DFT results

At the r2SCAN+rVV10 level, Cl on Se's site in rhombohedral Bi2Se3 [R-3m] (on the 6c site with 3 Bi neighbours at a mean 2.85 Å) shows a net atomic charge of Cl from Bader analysis, defect charge state +1 of -0.63 e.